Calculated properties

When a neutral selenium vacancy defect (site 1 of 6) in ordered Mg0.375Cd0.625Se [No. 6] (32-atom supercell) is calculated with MN15, the calculated widest DOS gap near the Fermi level EF is 3.876 eV and the calculated energy gap between occupied and unoccupied states is 3.876 eV.

We ran DFT (r2SCAN) on boron on the nickel site in nickel(II) aluminate [No. 141] (1-in-4 replacement) and found that its spin polarisation in the vicinity of the Fermi level is -100 %, its total magnetic moment per cell is 4.999 Bohr magnetons and its highest spin moment of any atom is 1.522 Bohr magnetons.